Computed values

Interstitial Be at the As core of the 30° Shockley partial in BAs in F-43m (Burgers vector 1/6⟨112⟩, line along ⟨110⟩, glide plane (111), core structure: glide set, with its core atoms paired along the line, one defect per 13.5 Å of line) was studied in HSE06 on r2SCAN geometries (remark: the same calculation in r2SCAN missed its lab check in Si), where its binding energy to the dislocation (positive if they attract, Fermi level at mid-gap, charge 0 at the core and +2 in the bulk) equals 2.20 eV and its binding energy to the dislocation (positive if they attract, charge 0) equals 3.25 eV. Within dielectric-dependent r2SCAN hybrid on r2SCAN geometries, interstitial Be at the core of the 90° Shockley partial dislocation with As core atoms in GaAs in F-43m (Burgers vector 1/6⟨112⟩, line along ⟨110⟩, glide plane (111), core structure: glide set, with the double-period reconstruction, one defect per 16.0 Å of line) (remark: the same calculation in r2SCAN missed its lab check in Si; includes the potential of a charged line, which depends on the cell) is found to have a binding energy to the dislocation (positive if they attract, Fermi level at mid-gap, charge -2 at the core and +2 in the bulk) of 2.12 eV. Within HSE06 on r2SCAN geometries, substitutional Be on the Si site at the Si-core 30° Shockley partial in the basal plane of SiC in P6$_3$mc (4H polytype, Burgers vector 1/3⟨1-100⟩, line along ⟨11-20⟩, glide plane (0001), core structure: glide set, with its core atoms paired along the line, one defect per 12.3 Å of line) (remark: the same calculation in r2SCAN missed its lab check in Si) is found to have a binding energy to the dislocation (positive if they attract, Fermi level at mid-gap, charge 0 at the core and -2 in the bulk) of 2.16 eV, a binding energy to the dislocation (positive if they attract, charge 0) of 3.93 eV, a binding energy to the dislocation (positive if they attract, charge -1) of 1.81 eV and a binding energy to the dislocation (positive if they attract, charge -2) of 0.31 eV. Silicon on the phosphorus sublattice at the Al-core 30° Shockley partial dislocation in AlP in F-43m (Burgers vector 1/6⟨112⟩, line along ⟨110⟩, glide plane (111), core structure: glide set, with its core atoms paired along the line, one defect per 15.5 Å of line) was studied in HSE06 on r2SCAN geometries (remark: the same calculation in r2SCAN missed its lab check in Si; includes the potential of a charged line, which depends on the cell), where its binding energy to the dislocation (positive if they attract, Fermi level 1.21 eV above the valence band) equals 1.05 eV and its binding energy to the dislocation (positive if they attract, Fermi level 2.28 eV above the valence band) equals 0.18 eV. Substitutional V on the Al site at a pure-edge threading dislocation (b = a) in AlN in P6$_3$mc (Burgers vector 1/3⟨11-20⟩, line along [0001], glide plane (1-100), core structure: 4 ring, one defect per 10.0 Å of line) was studied in HSE06 on r2SCAN geometries (remark: the same calculation in r2SCAN missed its lab check in Si; the clean core has a lower form, which was corrected for), where its binding energy to the dislocation (positive if they attract, Fermi level 0.5 eV above the valence band) equals 1.22 eV and its binding energy to the dislocation (positive if they attract, Fermi level 3.72 eV above the valence band) equals 1.74 eV. Interstitial Ar at the Frank partial of interstitial type in Si in Fd-3m (Burgers vector 1/3⟨111⟩, line along ⟨110⟩, fault plane (111), core structure: 5/7 ring, with every atom fourfold, one defect per 15.4 Å of line) was studied in dielectric-dependent r2SCAN hybrid on r2SCAN geometries (remark: the same calculation in r2SCAN missed its lab check), where its binding energy to the dislocation (positive if they attract, charge 0) equals 3.14 eV. Within r2SCAN on PBEsol geometries, Ar on Ta's site at the 1/2⟨111⟩ edge dislocation in Ta in Im-3m (Burgers vector 1/2⟨111⟩, line along ⟨112⟩, glide plane (110), one defect per 8.0 Å of line) (remark: this method missed its lab check) is found to have a binding energy to the dislocation (positive if they attract) of 1.17 eV. Ca_Ga at a c-type screw threading dislocation in GaN in P6$_3$mc (Burgers vector b = [0001], ξ ∥ [0001], most stable core structure found, defect spacing of 10.4 Å along the dislocation line) was studied in r²SCAN (remark: this method missed its lab check in Si), where its binding energy to the dislocation (positive if they attract, Fermi level 1.02 eV above the valence band) equals 2.14 eV and its binding energy to the dislocation (positive if they attract, Fermi level 2.25 eV above the valence band) equals 1.74 eV.